Formula & Symmetry & Case & Theory & Remark & Result \\
\hline
GaN & - & $\mathrm{C_{Ga}}$–$\mathrm{Mn_{Ga}}$ pair & HSE06 & - & charge-state transition level (2+/3+) referenced to the VBM 0.47 eV; charge-state transition level (2+/3+) under the CBM 2.72 eV; charge-state transition level (+/2+) referenced to the VBM 0.70 eV; charge-state transition level (+/2+) under the CBM 2.49 eV; charge-state transition level (0/+) referenced to the VBM 1.16 eV; charge-state transition level (0/+) under the CBM 2.03 eV \\
wurtzite BeO & - & $\mathrm{N_{O}}$, in the growth regime where the defect forms most readily & r²SCAN with HSE06 band edges & - & midgap formation energy 0.68 eV \\
A-type La$_{2}$O$_{3}$ & - & $\mathrm{Sr_{La}}$–$\mathrm{V_{O}}$ pair & HSE06 & - & charge-state transition level (0/+) referenced to the VBM 3.86 eV; charge-state transition level (0/+) under the CBM 1.45 eV; charge-state transition level (−/0) referenced to the VBM 4.35 eV; charge-state transition level (−/0) under the CBM 0.96 eV; charge-state transition level (3−/−) referenced to the VBM 5.17 eV; charge-state transition level (3−/−) under the CBM 0.14 eV \\
rhombohedral LaAlO3 & R-3c & Sr on La's site next to interstitial H & HSE06 & - & binding energy of the complex for neutral defects (positive means attraction) 5.36 eV \\
Ca3GeO0.5N0.5 & Pm-3m & random alloy & r2SCAN & - & average Ca–O bond length 2.39 angstrom; average Ca–N bond length 2.36 angstrom \\
trigonal NiMn$_{2}$O$_{6}$(10$\bar{1}$0) surface & P$\bar{3}$1m, no. 162 & terminated by MnO$_{2}$ over NiO$_{2}$ & r2SCAN & - & sphere-integrated magnetisation of the outermost manganese atoms 0.78 Bohr magnetons; sphere-integrated magnetisation of the outermost nickel atoms 1.58 Bohr magnetons \\
monoclinic Sr$_{2}$TaN$_{3}$ & C2/c, no. 15 & $\mathrm{Ta_{i}}$ & DD-RSH-CAM & further charges may be stable & charge-state transition level (−/0) referenced to the VBM 3.11 eV; charge-state transition level (−/0) under the CBM 0.89 eV \\
orthorhombic MgPdPt$_{2}$O$_{6}$ & Cmmm, no. 65 & $\mathrm{Li_{Mg}}$ & r²SCAN with HSE06 band edges & - & charge-state transition level (−/0) referenced to the VBM 0.12 eV; charge-state transition level (−/0) under the CBM 2.05 eV \\
γ-BiB$_{3}$O$_{6}$ & - & $\mathrm{V_{O}}$, 4e Wyckoff site, (x, y, z) = (0.19, 0.53, 0.32) & DD-RSH-CAM & further charges may be stable & charge-state transition level (0/2+) referenced to the VBM 4.46 eV; charge-state transition level (0/2+) under the CBM 1.60 eV \\
orthorhombic Sr$_{5}$Nb$_{5}$O$_{17}$(1 0 0) surface & Pnnm, no. 58 & terminated by O (out of 5 O) over 4 O (out of 5 O) and O & r2SCAN & - & surface energy σ 1.3 J/m² \\
Sr$_{1.476}$Ca$_{1.524}$SnO & Pm$\bar{3}$m, no. 221 & randomly substituted solid solution & r²SCAN+rVV10 & - & average Sr–O bond length 2.54 angstrom; average Ca–O bond length 2.43 angstrom \\
rhombohedral MoTe$_{2}$ & R3m, no. 160 & - & r²SCAN+rVV10 & - & geometric thickness of one layer (without vdW radii) 3.59 angstrom; layer strain upon isolation from the bulk -0.2 %; interlayer distance in the bulk crystal 7.11 angstrom; shortest interlayer contact 4.08 angstrom \\
monoclinic ordered CuAlSe$_{1.5}$S$_{0.5}$ & C2, no. 5 & $\mathrm{H_{i}}$, in the growth regime where the defect forms most readily & r²SCAN with HSE06 band edges & - & midgap formation energy 1.74 eV \\
TlOCl & Pmmn & - & r²SCAN+rVV10 & - & formation energy from the elements -0.9 eV atom⁻¹ \\
orthorhombic MgGaF$_{5}$ & C222$_{1}$, no. 20 & $\mathrm{Mg_{Ga}}$ & r²SCAN with HSE06 band edges & further charges may be stable & charge-state transition level (−/0) referenced to the VBM 3.39 eV; charge-state transition level (−/0) under the CBM 4.94 eV \\
cubic Ag$_{3}$Sn$_{2}$Ge$_{3}$P$_{6}$(1 0 0) surface & I$\bar{4}$3m, no. 217 & terminated by half a plane of Ge over 2 Sn & r2SCAN & - & surface energy σ 0.9 J/m² \\